At the r2SCAN on r2SCAN+rVV10 geometries level, an N atom (in C2H6N; bonded to 2 C, and to Al of the surface) of reacted W(NtBu)2(NMe2)2 (split into C10H24N3W (on Al and N) and C2H6N (on Al)) on bare AlN (10$\bar{1}$0) substrate (coverage 0.59 per nm²) (remark: other products may be lower) shows a ground-state partial charge on N from Bader analysis of -1.45 e, a final-state Bader charge of N, including the core-hole charge of -1.29 e and an adsorbate's uptake of Bader electrons in response to core ionisation (overstates the charge transfer) of 0.16.